DFT results

first transition state in the aqueous cleavage of the Si-N bond of Si(OSiH3)2(NH2)-NHSiH3 (a cluster model of silicon oxynitride) by HF2⁻ with NH4⁺, 3 further explicit waters, etchant at 1 mol/L, its parts already together, associative path; at this point: Si-F forms; ωB97M-V/SMD//B3LYP-D4; Wiberg index of the scissile Si–N bond to the leaving group 0.84; IAO-derived charge of the silicon center 1.86 e; IAO atomic charge on the departing N atom -1.18 e; Wiberg index of the developing Si···F bond 0.14
the fourth intermediate in the aqueous cleavage of the Si-N bond of SiF2-NH in the ring SiF2NH(SiH2NH)3 (a cluster model of silicon nitride) by HF2⁻, 3 further explicit waters, etchant at 1 mol/L, associative path; at this point: adduct; ωB97M-V/SMD//B3LYP-D4; Wiberg index of the scissile Si–N bond to the leaving group 0.44; IAO-derived charge of the silicon center 1.88 e; IAO atomic charge on the departing N atom -0.95 e; Si-O WBO (newly formed bond) 0.44
first transition state for Si–N bond cleavage in SiF3-NHSi(CH3)3 (SiCN cluster model) by H3PO4 in water, 3 further explicit waters, etchant at 1 mol/L, associative path; at this point: Si-O forms; ωB97M-V/SMD//B3LYP-D4; Wiberg index of the scissile Si–N bond to the leaving group 0.87; IAO-derived charge of the silicon center 1.99 e; IAO atomic charge on the departing N atom -1.18 e; Wiberg index of the developing Si···O bond 0.23
aqueous first transition state for Si-N bond cleavage of Si(NH2)(OH)2-NHSiH3, a Si3N4 cluster, by HF plus HCl, 3 further explicit waters, etchant at 1 mol/L, its parts already together, associative path; at this point: Si-F forms and H transfer; ωB97M-V/SMD//B3LYP-D4; Wiberg index of the scissile Si–N bond to the leaving group 0.81; IAO-derived charge of the silicon center 1.86 e; IAO atomic charge on the departing N atom -1.19 e; Wiberg index of the developing Si···F bond 0.14
first transition state for cleavage of the Si-N bond in the silicon nitride cluster model Si(NH2)3-NH2 by aqueous OH⁻, 4 further explicit waters, etchant at 1 mol/L, associative path; at this point: Si-O forms; ωB97M-V/SMD//B3LYP-D4; Wiberg index of the scissile Si–N bond to the leaving group 0.80; IAO-derived charge of the silicon center 1.71 e; IAO atomic charge on the departing N atom -1.04 e; Wiberg index of the developing Si···O bond 0.15
the third transition state in the aqueous cleavage of the Si-N bond of SiF3-N(SiH3)2 (a cluster model of silicon nitride) by HF2⁻, 2 further explicit waters, etchant at 1 mol/L, associative path; at this point: 2 H transfers; ωB97M-V/SMD//B3LYP-D4; Wiberg index of the scissile Si–N bond to the leaving group 0.56; IAO-derived charge of the silicon center 1.95 e; IAO atomic charge on the departing N atom -1.33 e
TS2 for Si–N bond cleavage of Si(NHSiH3)(NH2)2–NHSiH3 by OH⁻/N(CH3)4⁺ in water, a cluster model of Si₃N₄, 3 further explicit waters, etchant at 1 mol/L, its parts already together, associative path; at this point: H transfer; ωB97M-V/SMD//B3LYP-D4; Wiberg index of the scissile Si–N bond to the leaving group 0.70; IAO-derived charge of the silicon center 1.70 e; IAO atomic charge on the departing N atom -1.17 e
fourth transition state in the aqueous cleavage of the Si-N bond of Si(OH)3-NHSiH3 (a cluster model of silicon nitride) by F⁻, 2 further explicit waters, etchant at 1 mol/L, associative path; at this point: Si-N breaks; ωB97M-V/SMD//B3LYP-D4; Wiberg index of the scissile Si–N bond to the leaving group 0.20; IAO-derived charge of the silicon center 1.88 e; IAO atomic charge on the departing N atom -0.97 e
the fourth transition state in the aqueous cleavage of the Si-N bond of Si(NH2)F2-N(SiH3)2 (a cluster model of silicon nitride) by H3PO4 with H3O⁺, 3 further explicit waters, etchant at 1 mol/L, its parts already together, associative path; at this point: H transfer; ωB97M-V/SMD//B3LYP-D4; Wiberg index of the scissile Si–N bond to the leaving group 0.47; IAO-derived charge of the silicon center 1.87 e; IAO atomic charge on the departing N atom -1.08 e
third transition state in the aqueous cleavage of the Si-N bond of Si(NHSiH3)(NH2)2-NHSiH3 (a cluster model of silicon nitride) by HF with HCl, 3 further explicit waters, etchant at 1 mol/L, its parts already together, associative path; at this point: 2 H transfers; ωB97M-V/SMD//B3LYP-D4; Wiberg index of the scissile Si–N bond to the leaving group 0.55; IAO-derived charge of the silicon center 1.75 e; IAO atomic charge on the departing N atom -1.05 e